Calculations on the (100) surface plane of copper vanadium oxide (CuV2O6) [P-1] (10.4 Å slab) with GGA-PBEsol yield an E_vac − E_CBM of 6.26 eV.

With GGA-PBE, we obtain for the (100) surface plane of zirconium titanium oxide (ZrTiO4) [Pmn21] (5.8 Å slab) an E_vac − E_CBM of 3.54 eV.

With PW91, we obtain for a Bi atom occupying a Ge lattice site (site 1 of 2) in SnGe3Se8 [P-4] (substituted fraction x = 1/6) (remark: doubtful) a total spin moment per cell of 0.332 μB and a max. atomic spin moment ms of 0.066 μB.

Calculations on aluminum gallium arsenide (Al5GaAs6) [P31m] with GFN1-xTB (tight binding) yield a bulk elastic modulus of 65 GPa.

With DFT-LDA, we obtain for beta-GaLiO2(100) (13.5 Å slab) (remark: doubtful: it includes the strain energy of another functional's geometry) a surface energy γ of 1.74 J m⁻².

With GGA-PBE, we obtain for Ga substituting for Cd in Mg2CdZn3O6 [P3m1] (1 in 4) an a-axis lattice constant of 3.102 Å, a c-axis length of 15.15 Å, a ⟨d⟩ from the doped site to its 6 NNs of 2.135 Å and a lattice volume change on a per-atom basis of -0.220 %.

With GGA-PBEsol, we obtain for aluminum indium gallium arsenide (Al3InGaAs5) [Pm] a formation enthalpy of -0.35 eV per atom.

Calculations on Al3Ga2In3PN7 [Cm] with GGA-PBEsol yield an average bond length from P to its 4 closest atoms of 2.290 Å and an average bond length from N to its 4 closest atoms of 2.039 Å.

With vdW-DF-cx, we obtain for the (001) surface plane of Pd-Sn compound PdSn4 [Ccce] (12.8 Å slab) a near-Fermi-level density of states (DOS, window half-width ≈ 0.2 eV) of 0.467 states/eV per atom.

With PW91, we obtain for lithium silver phosphide (Li2AgP) [P63/mmc] a volume of 15.8 Å^3/atom.

Calculations on PbCl2-type ThS2(001) [Pnma] (8.6 Å slab) with DFT-LDA yield an ionization energy of 6.88 eV.

With r²SCAN, we obtain for indium beryllium nitride (InBeN) [Cmce] a near-Fermi-level density of states (DOS, window half-width ≈ 0.4 eV) of 0.085 states/eV per atom.

With HSE, we obtain for B2CS [R3m] a calculated max. energy gap near EF of 1.809 eV and a calculated energy gap between occupied and unoccupied states of 1.809 eV.

With PET-OMat-S (machine-learned potential), we obtain for Co2Ni2AlIn3 [I4mm] a formation enthalpy of -0.09 eV per atom.

Calculations on gallium indium aluminum nitride (Ga2InAl2N5) [Cm] with GGA-PBEsol yield an a-axis lattice constant of 5.187 Å, a lattice parameter b of 2.995 Å, a c-axis length of 12.45 Å, a D_calc of 6.561 g/cm3, an average nearest-neighbor distance ⟨dNN⟩ of 2.099 Å and an average bond length from In to its 6 closest atoms of 2.260 Å.

With GGA-PBE, we obtain for a (001) surface slab of gadolinium nitride (GdN) (approximately 10 Å thick) an a-axis lattice constant of 3.525 Å, an average nearest-neighbor distance ⟨dNN⟩ of 2.364 Å and a separation of the outermost nuclei along the surface normal of 7.359 Å.

Calculations on a W atom occupying a Ti lattice site in titanium niobium carbide (TiNbC2) [R-3m] (substituted fraction x = 1/7) with r²SCAN yield a substitution energy E_sub of 2.16 eV.

With GGA-PBEsol, we obtain for a (10-10) surface slab of manganese palladium germanide (MnPdGe) (~10 Å thick, outermost Pd replaced by Pt) an average nearest-neighbor distance ⟨dNN⟩ of 2.533 Å, a separation of the outermost nuclei along the surface normal of 8.489 Å and a distance from a substituted site to the nearest host atom in the film of 2.428 Å.

With r²SCAN, we obtain for the (001) surface plane of hafnium tantalum carbide (HfTa2C3) [Immm] (4.8 Å slab) a near-Fermi-level density of states (DOS, window half-width ≈ 0.2 eV) of 0.572 states/eV per atom.

With PBE+D3, we obtain for SnMg2SiN4(100) [I-4] (4.7 Å slab) (remark: doubtful: it includes the strain energy of another functional's geometry) a surface energy γ of 1.87 J m⁻².

With revPBE+D3(BJ), we obtain for a neutral Se-on-S antisite defect (site 1 of 3) in Mg2SSe [Cm] (36-site supercell, all Δμ = 0 relative to the elemental phases) (remark: doubtful: it includes the strain energy of another functional's geometry) a formation energy E_f of 0.65 eV.

Calculations on a neutral Si-on-Sn antisite defect in Si3Ge2Sn [P3m1] (24-site supercell, all Δμ = 0 relative to the elemental phases) with DFT-LDA (remark: doubtful: it includes the strain energy of another functional's geometry) yield a formation energy E_f of -0.32 eV.

With RPBE, we obtain for the (100) surface plane of manganese phosphide (MnP) [Pnma] (7.7 Å slab) a workfunction of 4.69 eV.

With r2SCAN+SOC, we obtain for hcp Re(11-20) [P63/mmc] (5.5 Å slab) (remark: doubtful: it includes the strain energy of another functional's geometry) a surface energy γ of 3.38 J m⁻².